Simulation summary

Calculations on the Ag_Au defect in Au2Ti (I4/mmm) (1 out of 18) with PBEsol+DMFT yield a maximum dynamically screened moment of a d shell in the paramagnetic state of 0.423 Bohr magnetons and a largest instantaneous d-shell magnetic moment of 1.692 Bohr magnetons.

Calculations on α-Cu3V2O8 (P-1) with PBEsol+DMFT yield a maximum dynamically screened moment of a d shell in the paramagnetic state of 0.839 Bohr magnetons and a largest instantaneous d-shell magnetic moment of 0.943 Bohr magnetons.

With PBEsol+DMFT, we obtain for a neutral vanadium-on-Ge antisite in Ge2PV6 (P31m) (simulation box of 27 atoms) a maximum dynamically screened moment of a d shell in the paramagnetic state of 0.239 Bohr magnetons and a largest instantaneous d-shell magnetic moment of 1.895 Bohr magnetons.

Calculations on Sc substituting for Nb in NbS (P3m1) (1 in 18) with PBEsol+DMFT yield a maximum dynamically screened moment of a d shell in the paramagnetic state of 0.131 Bohr magnetons and a largest instantaneous d-shell magnetic moment of 1.721 Bohr magnetons.

Calculations on B6Co21Mn2 (Fm-3m) with PBEsol+DMFT yield a maximum dynamically screened moment of a d shell in the paramagnetic state of 3.407 Bohr magnetons and a largest instantaneous d-shell magnetic moment of 3.618 Bohr magnetons.

With PBEsol+DMFT, we obtain for Cr2Rh3Zn (P4/mmm) a maximum dynamically screened moment of a d shell in the paramagnetic state of 2.820 Bohr magnetons and a largest instantaneous d-shell magnetic moment of 3.245 Bohr magnetons.

Calculations on dinickel silicide (P-62m) with PBEsol+DMFT yield a maximum dynamically screened moment of a d shell in the paramagnetic state of 0.041 Bohr magnetons, a largest instantaneous d-shell magnetic moment of 0.976 Bohr magnetons and a ratio of the quasiparticle effective mass to the band mass of 1.233.

With PBEsol+DMFT, we obtain for the (010) surface of Mn2O6SbV (P2_1/c) (5.4 Å slab) (remark: not the ground state) a maximum dynamically screened moment of a d shell in the paramagnetic state of 4.836 Bohr magnetons and a largest instantaneous d-shell magnetic moment of 4.853 Bohr magnetons.

Calculations on CaNi8 (I4/mmm) with PBEsol+DMFT yield a maximum dynamically screened moment of a d shell in the paramagnetic state of 0.302 Bohr magnetons and a largest instantaneous d-shell magnetic moment of 1.014 Bohr magnetons.

With PBEsol+DMFT, we obtain for iron(III) oxide bromide (P2/c) a maximum dynamically screened moment of a d shell in the paramagnetic state of 4.732 Bohr magnetons and a largest instantaneous d-shell magnetic moment of 4.757 Bohr magnetons.

With PBEsol+DMFT, we obtain for In2MnTi2S6 (C2/m) a maximum dynamically screened moment of a d shell in the paramagnetic state of 4.632 Bohr magnetons and a largest instantaneous d-shell magnetic moment of 4.673 Bohr magnetons.

With PBEsol+DMFT, we obtain for the Pt_Ni defect in Ni2ScTi (P4/mmm) (12.5% Pt doping) a maximum dynamically screened moment of a d shell in the paramagnetic state of 0.145 Bohr magnetons and a largest instantaneous d-shell magnetic moment of 1.627 Bohr magnetons.

With PBEsol+DMFT, we obtain for an isolated sheet of GaNi3Te2 a maximum dynamically screened moment of a d shell in the paramagnetic state of 0.089 Bohr magnetons and a largest instantaneous d-shell magnetic moment of 0.999 Bohr magnetons.

Calculations on CuTi2 (Fmmm) with PBEsol+DMFT yield a maximum dynamically screened moment of a d shell in the paramagnetic state of 0.091 Bohr magnetons, a largest instantaneous d-shell magnetic moment of 1.673 Bohr magnetons and a ratio of the quasiparticle effective mass to the band mass of 1.128.

Calculations on HfN4V3 (Pm-3m) with PBEsol+DMFT yield a maximum dynamically screened moment of a d shell in the paramagnetic state of 0.893 Bohr magnetons, a largest instantaneous d-shell magnetic moment of 1.925 Bohr magnetons and a ratio of the quasiparticle effective mass to the band mass of 2.193.

With PBEsol+DMFT, we obtain for a film, in (100) orientation, of GeMn2SiY (~8 Å thick) a maximum dynamically screened moment of a d shell in the paramagnetic state of 3.036 Bohr magnetons and a largest instantaneous d-shell magnetic moment of 3.280 Bohr magnetons.